DFT results

clean m-HfO2(-111), N atom (in C2H6N; bonded to 2 C, and to Hf of the surface) of the adsorbed product of the step SiH(NMe2)3 → SiH(NMe2)2* + NMe2*, adsorption density 0.76 nm⁻² | r2SCAN ΔSCF on r2SCAN+rVV10 geometries (remark: not checked against measurements; the product may have lower forms) | core-level N 1s binding-energy shift (relative to N bonded to 2 C and Si in gaseous SiH(NMe2)3) -1.56 eV | initial-state part of the N 1s shift (relative to N bonded to 2 C and Si in gaseous SiH(NMe2)3) -0.02 eV | final-state (screening) part of the N 1s shift (relative to N bonded to 2 C and Si in gaseous SiH(NMe2)3) -1.54 eV
α-cristobalite SiO2(101) surface with 4.9 single silanol groups per nm², N atom (in C6H18HfN3; bonded to 2 C and Hf; one of 3 alike) of the adsorbed product of the step O-H* + HfCp(NMe2)3 → O-Hf(NMe2)3* + CpH, adsorption density 0.61 nm⁻² | r2SCAN ΔSCF on r2SCAN+rVV10 geometries (remark: not checked against measurements; the product may have lower forms) | core-level N 1s binding-energy shift (relative to N bonded to 2 C and Hf in gaseous HfCp(NMe2)3, a mean over 3 such atoms) 0.25 eV | initial-state part of the N 1s shift (relative to N bonded to 2 C and Hf in gaseous HfCp(NMe2)3, a mean over 3 such atoms) 0.64 eV | final-state (screening) part of the N 1s shift (relative to N bonded to 2 C and Hf in gaseous HfCp(NMe2)3, a mean over 3 such atoms) -0.39 eV
rhombohedral perovskite LaAlO3, v_{O}-N_{O} complex, charge +1, atom: N with 2 Al at 1.86 to 1.95 Å and 4 La at 2.56 to 2.75 Å, part of the defect | HSE06 ΔSCF on r2SCAN geometries (remark: such values missed their lab check) | core-level N 1s binding-energy shift (relative to N on O's site at charge -1) 0.61 eV
pristine Ta(110), N atom (in C6H18N3Si; bonded to 2 C and Si) of reacted SiH(NMe2)3 (split into C6H18N3Si (on Ta) and H (on Ta)), adsorption density 0.81 nm⁻² | PBEsol ΔSCF on r2SCAN+rVV10 geometries (remark: not checked against measurements; other products may be lower) | core-level N 1s binding-energy shift (relative to N bonded to 2 C and Si in gaseous SiH(NMe2)3, after adding the adsorbate-free surface's work function) -0.39 eV
clean In0.5Ga0.5As(110) slab, N atom (bonded to 2 C and Si, and to In of the surface) of intact adsorbed SiMe2(NMe2)2, adsorption density 0.69 nm⁻² | r2SCAN ΔSCF on r2SCAN+rVV10 geometries (remark: not checked against measurements; the alloy is an ordered stand-in) | core-level N 1s binding-energy shift (relative to N bonded to 2 C and Si in gaseous SiMe2(NMe2)2) 0.35 eV | initial-state part of the N 1s shift (relative to N bonded to 2 C and Si in gaseous SiMe2(NMe2)2) 2.35 eV | final-state (screening) part of the N 1s shift (relative to N bonded to 2 C and Si in gaseous SiMe2(NMe2)2) -2.00 eV
bare Si0.5Ge0.5(100), with buckled dimers (p(2×2)), N atom (bonded to 2 C and Si, and to Si of the surface) of intact adsorbed SiMe3(NMe2), coverage 0.82 per nm² | HSE06 ΔSCF on r2SCAN+rVV10 geometries (remark: not checked against measurements; one random arrangement of the alloy) | core-level N 1s binding-energy shift (relative to N bonded to 2 C and Si in gaseous SiMe3(NMe2)) 1.58 eV
bare (0001) surface of α-Al2O3, N atom (in C8H24N4Ta; bonded to 2 C and Ta; one of 2 alike) of reacted Ta(NMe2)5 (split into C8H24N4Ta (on Al and O) and C2H6N (on Al)), adsorption density 0.73 nm⁻² | r2SCAN ΔSCF on r2SCAN+rVV10 geometries (remark: not checked against measurements; other products may be lower) | core-level N 1s binding-energy shift (relative to N bonded to 2 C and Ta in gaseous Ta(NMe2)5, a mean over 5 such atoms) 0.96 eV | initial-state part of the N 1s shift (relative to N bonded to 2 C and Ta in gaseous Ta(NMe2)5, a mean over 5 such atoms) 1.85 eV | final-state (screening) part of the N 1s shift (relative to N bonded to 2 C and Ta in gaseous Ta(NMe2)5, a mean over 5 such atoms) -0.89 eV
pristine Cu(100), N atom (in FN; bonded to F, and to 4 Cu of the surface) of reacted NF3 (split into FN (on Cu) and 2 × F (on Cu)), adsorption density 0.99 nm⁻² | PBEsol ΔSCF on r2SCAN+rVV10 geometries (remark: not checked against measurements; other products may be lower) | core-level N 1s binding-energy shift (relative to N bonded to 3 F in gaseous NF3, after adding the adsorbate-free surface's work function) -10.83 eV